When the complex formation equilibrium C₆H₅N₃ + [Hg(H₂O)₆]²⁺ ⇌ [Hg(C₆H₅N₃)(H₂O)₅]²⁺ + H₂O in aqueous medium (ligand, in any protonation state: benzotriazole) is calculated with ωB97M-V/C-PCM//B3LYP-D4 with no outer waters (remark: the same calculation in ωB97M-V/SMD missed its lab check), the decadic logarithm of the complexation constant at 25 °C is 3.1. When the aqueous equilibrium [Al(H2O)6]³⁺ + C6H15NO3 ⇌ [Al(C6H15NO3)(H2O)5]³⁺ + H2O (ligand, in any protonation state: triethanolamine) is calculated with LC-ωPBE-D3(BJ)/SMD//B3LYP-D4 with no outer waters (remark: the same calculation in ωB97M-V/SMD missed its lab check; the method's mean absolute error on like measurements is 10.4 log units), the decadic logarithm of the complexation constant at 25 °C is 14.6. When the formation of [VO(C₂H₃O₂)(H₂O)₄]⁺ from [VO(H₂O)₅]²⁺ and C₂H₃O₂⁻ with release of H₂O in aqueous solution (ligand, in any protonation state: acetate) is calculated with ωB97M-V/SMD//B3LYP-D4 with 12 explicit outer waters (remark: this method missed its lab check; the method's mean absolute error on like measurements is 2.5 log units; a structure keeps a stray imaginary mode), the decadic logarithm of the complexation constant at 25 °C is 5.1 and the standard Gibbs energy of reaction (ΔrG°) at 25 °C is -29.0 kJ/mol. When [Fe(H₂O)₆]³⁺(aq) + C₆H₁₈N₄(aq) ⇌ [Fe(C₆H₁₉N₄)(OH)(H₂O)₂]³⁺(aq) + 3 H₂O (ligand, in any protonation state: triethylenetetramine) is calculated with r2SCAN-D4/SMD//B3LYP-D4 with no outer waters (remark: the same calculation in ωB97M-V/SMD missed its lab check; the method's mean absolute error on like measurements is 10.1 log units), the decadic logarithm of the complexation constant at 25 °C is 37.4. When the reaction of [Ce(H₂O)₈]³⁺ with NO₂⁻ in water to give [Ce(NO₂)(H₂O)₇]²⁺ and H₂O (ligand, in any protonation state: nitrite) is calculated with r2SCAN-D4/SMD//B3LYP-D4 with no outer waters (remark: the same calculation in ωB97M-V/SMD missed its lab check; the method's mean absolute error on like measurements is 10.1 log units; Ce's f orbital was held fixed, which can move it by several kJ/mol), the decadic logarithm of the complexation constant at 25 °C is 6.6. When [Ga(C₂H₈N₂)₂(H₂O)₂]³⁺(aq) + C₂H₈N₂(aq) ⇌ [Ga(C₂H₈N₂)₃]³⁺(aq) + 2 H₂O (ligand, in any protonation state: ethylenediamine) is calculated with PBE0-D3(BJ)/SMD//B3LYP-D4 with 12 explicit outer waters (remark: the same calculation in ωB97M-V/SMD missed its lab check; the method's mean absolute error on like measurements is 3.3 log units; a structure keeps a stray imaginary mode), the decadic logarithm of the complexation constant at 25 °C is 8.9. We ran ωB97M-V/C-PCM//B3LYP-D4 with no outer waters on the aqueous-phase ligand exchange [Ru(C₃H₂O₄)(H₂O)₄] + C₃H₂O₄²⁻ → [Ru(C₃H₂O₄)₂(H₂O)₂]²⁻ + 2 H₂O (ligand, in any protonation state: malonate) (remark: the same calculation in ωB97M-V/SMD missed its lab check) and found that its decadic logarithm of the complexation constant at 25 °C is 14.9. We ran r2SCAN-D4/SMD//B3LYP-D4 with 12 explicit outer waters on the complex formation equilibrium C₃H₄N₂ + [Pb(C₃H₄N₂)(H₂O)₅]²⁺ ⇌ [Pb(C₃H₄N₂)₂(H₂O)₄]²⁺ + H₂O in aqueous medium (ligand, in any protonation state: pyrazole) (remark: the same calculation in ωB97M-V/SMD missed its lab check; the method's mean absolute error on like measurements is 2.9 log units) and found that its decadic logarithm of the complexation constant at 25 °C is -0.1. When [Cr(C₂H₃N₃)(H₂O)₅]^3+ + C₂H₃N₃ <=> [Cr(C₂H₃N₃)₂(H₂O)₄]^3+ + H₂O (aqueous) (ligand, in any protonation state: 1,2,4-triazole) is calculated with ωB97M-V/C-PCM//B3LYP-D4 with no outer waters (remark: the same calculation in ωB97M-V/SMD missed its lab check), the decadic logarithm of the complexation constant at 25 °C is 7.6. When the aqueous equilibrium [Cr(C2H8NO)(OH)(H2O)4]³⁺ + C2H7NO ⇌ [Cr(C2H7NO)(C2H8NO)(OH)(H2O)2]³⁺ + 2 H2O (ligand, in any protonation state: ethanolamine) is calculated with ωB97M-V/SMD//B3LYP-D4 with no outer waters (remark: this method missed its lab check; the method's mean absolute error on like measurements is 9.3 log units), the decadic logarithm of the complexation constant at 25 °C is 8.6 and the standard Gibbs energy of reaction (ΔrG°) at 25 °C is -49.3 kJ/mol. When [Au(C₃H₄N₂)(H₂O)₃]^3+ + C₃H₄N₂ <=> [Au(C₃H₄N₂)₂(H₂O)₂]^3+ + H₂O (aqueous) (ligand, in any protonation state: pyrazole) is calculated with ωB97M-V/SMD//B3LYP-D4 with no outer waters (remark: this method missed its lab check; the method's mean absolute error on like measurements is 9.3 log units), the decadic logarithm of the complexation constant at 25 °C is 14.3 and the standard Gibbs energy of reaction (ΔrG°) at 25 °C is -81.6 kJ/mol. When [Co(H₂O)₆]²⁺ + C₇H₅N₂⁻ = [Co(C₇H₆N₂)(OH)(H₂O)₃]⁺ + 2 H₂O (aqueous) (ligand, in any protonation state: benzimidazole) is calculated with ωB97M-V/SMD//B3LYP-D4 with no outer waters (remark: this method missed its lab check; the method's mean absolute error on like measurements is 9.3 log units), the decadic logarithm of the complexation constant at 25 °C is 9.1 and the standard Gibbs energy of reaction (ΔrG°) at 25 °C is -52.0 kJ/mol.